La2Pd5Zn4 in #69 / r²SCAN / plasma energy: 3.18 eV / √⟨v_F²⟩: 4.10 ×10⁵ m/s / electrical resistivity times electron MFP: 21.8 ×10⁻¹⁶ Ω m² / smallest intraband plasma frequency: 2.55 eV / maximum plasma frequency: 3.87 eV / ρλ product along the best axis: 15.6 ×10⁻¹⁶ Ω m²
Pd3Bi4 in #12 / r²SCAN / plasma energy: 4.86 eV / √⟨v_F²⟩: 7.38 ×10⁵ m/s / electrical resistivity times electron MFP: 16.2 ×10⁻¹⁶ Ω m² / smallest intraband plasma frequency: 4.14 eV / maximum plasma frequency: 5.20 eV / ρλ product along the best axis: 14.5 ×10⁻¹⁶ Ω m²
LiBaPt2Sn2 in #164 / r²SCAN / plasma energy: 4.77 eV / √⟨v_F²⟩: 6.27 ×10⁵ m/s / electrical resistivity times electron MFP: 16.2 ×10⁻¹⁶ Ω m² / smallest intraband plasma frequency: 1.33 eV / maximum plasma frequency: 5.76 eV / ρλ product along the best axis: 11.4 ×10⁻¹⁶ Ω m²
La8CoRuIr2 in P2/m / r²SCAN / plasma energy: 2.45 eV / √⟨v_F²⟩: 3.21 ×10⁵ m/s / electrical resistivity times electron MFP: 27.6 ×10⁻¹⁶ Ω m² / smallest intraband plasma frequency: 2.26 eV / maximum plasma frequency: 2.74 eV / ρλ product along the best axis: 22.4 ×10⁻¹⁶ Ω m²
VFe6Si in #123 / r²SCAN / plasma energy: 3.98 eV / √⟨v_F²⟩: 3.14 ×10⁵ m/s / electrical resistivity times electron MFP: 11.7 ×10⁻¹⁶ Ω m² / smallest intraband plasma frequency: 3.53 eV / maximum plasma frequency: 4.19 eV / ρλ product along the best axis: 11.2 ×10⁻¹⁶ Ω m²
Pd5InSe in #123 / r²SCAN / plasma energy: 3.37 eV / √⟨v_F²⟩: 3.84 ×10⁵ m/s / electrical resistivity times electron MFP: 19.1 ×10⁻¹⁶ Ω m² / smallest intraband plasma frequency: 3.26 eV / maximum plasma frequency: 3.58 eV / ρλ product along the best axis: 18.7 ×10⁻¹⁶ Ω m²
YSc2Al6 in #191 / r²SCAN / plasma energy: 4.58 eV / √⟨v_F²⟩: 6.73 ×10⁵ m/s / electrical resistivity times electron MFP: 16.4 ×10⁻¹⁶ Ω m² / smallest intraband plasma frequency: 3.79 eV / maximum plasma frequency: 5.86 eV / ρλ product along the best axis: 10.2 ×10⁻¹⁶ Ω m²
Ca3U2PuN6 in #12 / r²SCAN / plasma energy: 1.24 eV / √⟨v_F²⟩: 1.55 ×10⁵ m/s / electrical resistivity times electron MFP: 57.9 ×10⁻¹⁶ Ω m² / smallest intraband plasma frequency: 1.02 eV / maximum plasma frequency: 1.35 eV / ρλ product along the best axis: 40.5 ×10⁻¹⁶ Ω m²
La5Mg2Ru3 in #199 / r²SCAN / plasma energy: 1.41 eV / √⟨v_F²⟩: 2.20 ×10⁵ m/s / electrical resistivity times electron MFP: 60.4 ×10⁻¹⁶ Ω m²
CaFeSi3 in #107 / r²SCAN / plasma energy: 2.49 eV / √⟨v_F²⟩: 2.79 ×10⁵ m/s / electrical resistivity times electron MFP: 24.6 ×10⁻¹⁶ Ω m² / smallest intraband plasma frequency: 2.06 eV / maximum plasma frequency: 2.67 eV / ρλ product along the best axis: 21.5 ×10⁻¹⁶ Ω m²
La8PdAg2 in #12 / r²SCAN / plasma energy: 2.32 eV / √⟨v_F²⟩: 2.83 ×10⁵ m/s / electrical resistivity times electron MFP: 27.6 ×10⁻¹⁶ Ω m² / smallest intraband plasma frequency: 2.09 eV / maximum plasma frequency: 2.61 eV / ρλ product along the best axis: 23.3 ×10⁻¹⁶ Ω m²
NbCrGe in #62 / r²SCAN / plasma energy: 1.50 eV / √⟨v_F²⟩: 2.43 ×10⁵ m/s / electrical resistivity times electron MFP: 54.8 ×10⁻¹⁶ Ω m² / smallest intraband plasma frequency: 1.38 eV / maximum plasma frequency: 1.66 eV / ρλ product along the best axis: 46.8 ×10⁻¹⁶ Ω m²
Sc3Ni8Pd in #160 / r²SCAN / plasma energy: 2.57 eV / √⟨v_F²⟩: 1.95 ×10⁵ m/s / electrical resistivity times electron MFP: 16.9 ×10⁻¹⁶ Ω m² / smallest intraband plasma frequency: 2.44 eV / maximum plasma frequency: 2.63 eV / ρλ product along the best axis: 16.6 ×10⁻¹⁶ Ω m²
SrCaPdAg in F-43m / r²SCAN / plasma energy: 5.15 eV / √⟨v_F²⟩: 6.92 ×10⁵ m/s / electrical resistivity times electron MFP: 14.6 ×10⁻¹⁶ Ω m²
Ba4Zn2Al3 in C2/m / r²SCAN / plasma energy: 2.20 eV / √⟨v_F²⟩: 2.75 ×10⁵ m/s / electrical resistivity times electron MFP: 32.4 ×10⁻¹⁶ Ω m² / smallest intraband plasma frequency: 1.48 eV / maximum plasma frequency: 3.11 eV / ρλ product along the best axis: 19.2 ×10⁻¹⁶ Ω m²
TaMnRh2 in #139 / r²SCAN / plasma energy: 1.79 eV / √⟨v_F²⟩: 3.08 ×10⁵ m/s / electrical resistivity times electron MFP: 52.5 ×10⁻¹⁶ Ω m² / smallest intraband plasma frequency: 1.41 eV / maximum plasma frequency: 2.37 eV / ρλ product along the best axis: 32.2 ×10⁻¹⁶ Ω m²
Sc6Mg2O in #225 / r²SCAN / plasma energy: 2.59 eV / √⟨v_F²⟩: 2.55 ×10⁵ m/s / electrical resistivity times electron MFP: 20.4 ×10⁻¹⁶ Ω m² / spin polarization of the current: 34 %
FeCuSb2 in P-3m1 / r²SCAN / plasma energy: 4.26 eV / √⟨v_F²⟩: 4.98 ×10⁵ m/s / electrical resistivity times electron MFP: 15.8 ×10⁻¹⁶ Ω m² / smallest intraband plasma frequency: 3.76 eV / maximum plasma frequency: 4.49 eV / ρλ product along the best axis: 14.2 ×10⁻¹⁶ Ω m²
SbTe2Se6 in #12 / r²SCAN+rVV10 / plasma energy: 1.99 eV / √⟨v_F²⟩: 3.77 ×10⁵ m/s / electrical resistivity times electron MFP: 49.4 ×10⁻¹⁶ Ω m² / smallest intraband plasma frequency: 1.58 eV / maximum plasma frequency: 2.21 eV / ρλ product along the best axis: 40.3 ×10⁻¹⁶ Ω m²
Ba3SrAm2Ir2O12 in #81 / r²SCAN / plasma energy: 1.18 eV / √⟨v_F²⟩: 1.76 ×10⁵ m/s / electrical resistivity times electron MFP: 65.0 ×10⁻¹⁶ Ω m² / smallest intraband plasma frequency: 1.11 eV / maximum plasma frequency: 1.31 eV / ρλ product along the best axis: 50.9 ×10⁻¹⁶ Ω m²
Pd5Ag2Bi2 in C2/m / r²SCAN / plasma energy: 4.47 eV / √⟨v_F²⟩: 4.96 ×10⁵ m/s / electrical resistivity times electron MFP: 13.2 ×10⁻¹⁶ Ω m² / smallest intraband plasma frequency: 4.29 eV / maximum plasma frequency: 4.72 eV / ρλ product along the best axis: 12.3 ×10⁻¹⁶ Ω m²
SnTa4Se8 in #194 / r²SCAN / plasma energy: 1.26 eV / √⟨v_F²⟩: 2.23 ×10⁵ m/s / electrical resistivity times electron MFP: 74.9 ×10⁻¹⁶ Ω m² / smallest intraband plasma frequency: 0.70 eV / maximum plasma frequency: 1.46 eV / ρλ product along the best axis: 56.5 ×10⁻¹⁶ Ω m²
ScPd8Sn2 in #71 / r²SCAN / plasma energy: 4.55 eV / √⟨v_F²⟩: 6.29 ×10⁵ m/s / electrical resistivity times electron MFP: 16.1 ×10⁻¹⁶ Ω m² / smallest intraband plasma frequency: 3.84 eV / maximum plasma frequency: 5.60 eV / ρλ product along the best axis: 10.5 ×10⁻¹⁶ Ω m²
Cu3Au7 in C2/m / r²SCAN / plasma energy: 7.37 eV / √⟨v_F²⟩: 10.9 ×10⁵ m/s / electrical resistivity times electron MFP: 10.4 ×10⁻¹⁶ Ω m² / smallest intraband plasma frequency: 6.56 eV / maximum plasma frequency: 7.88 eV / ρλ product along the best axis: 9.48 ×10⁻¹⁶ Ω m²
Sr2NiGa3Ge4 in #115 / r²SCAN / plasma energy: 4.45 eV / √⟨v_F²⟩: 6.92 ×10⁵ m/s / electrical resistivity times electron MFP: 21.1 ×10⁻¹⁶ Ω m² / smallest intraband plasma frequency: 1.25 eV / maximum plasma frequency: 5.38 eV / ρλ product along the best axis: 14.9 ×10⁻¹⁶ Ω m²
HfZr2Ni3PdAs4 in #6 / r²SCAN / plasma energy: 1.01 eV / √⟨v_F²⟩: 2.11 ×10⁵ m/s / electrical resistivity times electron MFP: 110 ×10⁻¹⁶ Ω m² / smallest intraband plasma frequency: 0.79 eV / maximum plasma frequency: 1.11 eV / ρλ product along the best axis: 86.4 ×10⁻¹⁶ Ω m²
Ca2CuZn in #123 / r²SCAN / plasma energy: 6.04 eV / √⟨v_F²⟩: 6.72 ×10⁵ m/s / electrical resistivity times electron MFP: 9.94 ×10⁻¹⁶ Ω m² / smallest intraband plasma frequency: 5.82 eV / maximum plasma frequency: 6.15 eV / ρλ product along the best axis: 9.87 ×10⁻¹⁶ Ω m²
La3PdAg in #2 / r²SCAN / plasma energy: 2.27 eV / √⟨v_F²⟩: 2.62 ×10⁵ m/s / electrical resistivity times electron MFP: 26.6 ×10⁻¹⁶ Ω m² / smallest intraband plasma frequency: 2.03 eV / maximum plasma frequency: 2.43 eV / ρλ product along the best axis: 23.4 ×10⁻¹⁶ Ω m²
TiNbNiAu in P4mm / r²SCAN / plasma energy: 4.35 eV / √⟨v_F²⟩: 4.74 ×10⁵ m/s / electrical resistivity times electron MFP: 12.5 ×10⁻¹⁶ Ω m² / smallest intraband plasma frequency: 3.50 eV / maximum plasma frequency: 4.71 eV / ρλ product along the best axis: 10.6 ×10⁻¹⁶ Ω m²
CeRhGe in Pnma / r²SCAN / plasma energy: 2.34 eV / √⟨v_F²⟩: 1.81 ×10⁵ m/s / electrical resistivity times electron MFP: 22.5 ×10⁻¹⁶ Ω m² / smallest intraband plasma frequency: 2.19 eV / maximum plasma frequency: 2.52 eV / ρλ product along the best axis: 21.3 ×10⁻¹⁶ Ω m²
Yb2AlSi2 in #127 / r²SCAN / plasma energy: 2.66 eV / √⟨v_F²⟩: 2.47 ×10⁵ m/s / electrical resistivity times electron MFP: 18.8 ×10⁻¹⁶ Ω m² / smallest intraband plasma frequency: 2.62 eV / maximum plasma frequency: 2.68 eV / ρλ product along the best axis: 18.1 ×10⁻¹⁶ Ω m²
Eu3SbO6 in R-3 / r²SCAN / plasma energy: 0.29 eV / √⟨v_F²⟩: 0.19 ×10⁵ m/s / electrical resistivity times electron MFP: 118 ×10⁻¹⁶ Ω m² / smallest intraband plasma frequency: 0.24 eV / maximum plasma frequency: 0.32 eV / ρλ product along the best axis: 105 ×10⁻¹⁶ Ω m²